Calculations on Ti on Hf's site next to interstitial H in monoclinic HfO2 (P21/c) (charge 0, spin 1/2, about C1 symmetry, nucleus: Hf with 7 O at 2.04 to 2.24 Å, 3.51 Å from the atom with the most spin) with DD-PBE0 on HSE06 geometries (remark: hardly checked against measurements for such a metal; the isotropic part lacks core polarization) yield an isotropic hyperfine coupling constant of ¹⁷⁷Hf of 5.62 MHz and a ¹⁷⁷Hf anisotropic hyperfine parameter b (A∥ = a + 2b) of 0.21 MHz.